TaTiRe2 (P2/m) | PET-MAD-S 1.6 (machine-learned potential) | mean atomic volume 15.7 Å^3/atom
lead dihydride (P4₂/mnm, No. 136), P = 16 GPa | PBE+D3(BJ) | mean atomic volume 11.6 Å^3/atom